Computed values

Q: What does GW (G0W0 from r2SCAN) give for cesium peroxide (Immm, No. 71)?
A: The calculated direct gap Eg^dir is 4.00 eV, the QP weight at the VBM is 0.74, the Z(CBM) is 0.85, the calculated band gap with SOC is 3.95 eV and the calculated minimum direct band gap with spin-orbit coupling is 4.00 eV.

Q: What does r2SCAN+rVV10 give for KGaSe2 (C2/c)?
A: The calculated direct gap Eg^dir is 2.42 eV.

Task: estimate the DFT-HSE06 result for K2ScCrS4 (P2/m, No. 10).
Answer: calculated direct gap Eg^dir 2.62 eV

Q: What does r2SCAN+rVV10 give for PaOAt2 (R3m)?
A: The calculated direct gap Eg^dir is 0.11 eV and the calculated band gap with SOC is 0.00 eV.

Q: What does DFT-HSE06 give for PdPuI6 (C2/m, No. 12)?
A: The calculated direct gap Eg^dir is 0.85 eV.

Q: What does DFT-HSE06 give for NaAgPuCl6 (P-31c, No. 163)?
A: The calculated direct gap Eg^dir is 2.04 eV.

Task: estimate the DFT-r2SCAN result for CsRu(SO4)2 (R-3).
Answer: calculated direct gap Eg^dir 1.02 eV

Task: estimate the DFT-HSE06 result for NaSr2AcS4 (P2/m, No. 10).
Answer: calculated direct gap Eg^dir 2.79 eV, calculated band gap with SOC 2.78 eV and calculated minimum direct band gap with spin-orbit coupling 2.78 eV

Task: estimate the DFT-HSE06 result for zinc indium selenide (I-4, No. 82).
Answer: calculated direct gap Eg^dir 1.95 eV, calculated band gap with SOC 1.80 eV and calculated minimum direct band gap with spin-orbit coupling 1.80 eV
Measurements on it find a smallest direct gap of 1.82 eV (thiogallate, 300 K, optical) and a band gap of 1.82 eV (defect chalcopyrite, photoelectric).

Q: What does DFT-HSE06 give for LiTl2SnBr5 (Cmc2_1, No. 36)?
A: The calculated direct gap Eg^dir is 3.07 eV, the calculated band gap with SOC is 2.74 eV and the calculated minimum direct band gap with spin-orbit coupling is 2.96 eV.

Task: estimate the DFT-HSE06 result for Ca2NiAsO6 (P21/m).
Answer: calculated direct gap Eg^dir 1.21 eV

Q: What does DFT-HSE06 give for LiCuHfSe3 (P2_1/m, No. 11)?
A: The calculated direct gap Eg^dir is 1.06 eV, the calculated band gap with SOC is 0.99 eV and the calculated minimum direct band gap with spin-orbit coupling is 1.04 eV.

Task: estimate the DFT-HSE06 result for Cs2CrVBr6 (C2/m, No. 12).
Answer: calculated direct gap Eg^dir 2.88 eV

Q: What does DFT-HSE06 give for Li2ZnH4 (Pnma, No. 62)?
A: The calculated direct gap Eg^dir is 4.89 eV and the calculated band gap with SOC is 4.40 eV.

Q: What does DFT-HSE06 give for KSrTiF6 (Imma, No. 74)?
A: The calculated direct gap Eg^dir is 3.26 eV.

Task: estimate the DFT-HSE06 result for Cu3Mo4O12 (R-3, No. 148).
Answer: calculated direct gap Eg^dir 0.33 eV

Q: What does r2SCAN+rVV10 give for NH4(HF)4F (I4_1/a, No. 88)?
A: The calculated direct gap Eg^dir is 8.22 eV.

Task: estimate the DFT-HSE06 result for InSbS (Cm).
Answer: calculated direct gap Eg^dir 1.42 eV, calculated band gap with SOC 1.21 eV and calculated minimum direct band gap with spin-orbit coupling 1.35 eV

Q: What does DFT-HSE06 give for SrMnCr2O8 (P-3m1, No. 164)?
A: The calculated direct gap Eg^dir is 2.66 eV.

Q: What does DFT-HSE06 give for La2PdN2 (I4/mmm)?
A: The calculated direct gap Eg^dir is 0.65 eV and the calculated band gap with SOC is 0.63 eV.

Q: What does DFT-HSE06 give for RbTlAl2Cl8 (R-3, No. 148)?
A: The calculated direct gap Eg^dir is 5.96 eV, the calculated band gap with SOC is 5.56 eV and the calculated minimum direct band gap with spin-orbit coupling is 5.59 eV.

Task: estimate the DFT-HSE06 result for C9H5N3 (P2_1/c, No. 14).
Answer: calculated direct gap Eg^dir 3.14 eV and calculated band gap with SOC 3.13 eV

Task: estimate the DFT-HSE06 result for Na2LiCuTe2 (Ibam, No. 72).
Answer: calculated direct gap Eg^dir 2.31 eV, calculated band gap with SOC 2.10 eV and calculated minimum direct band gap with spin-orbit coupling 2.10 eV

Task: estimate the DFT-HSE06 result for Rb2SnO2S (Cmcm, No. 63).
Answer: calculated direct gap Eg^dir 3.44 eV, calculated band gap with SOC 3.44 eV and calculated minimum direct band gap with spin-orbit coupling 3.44 eV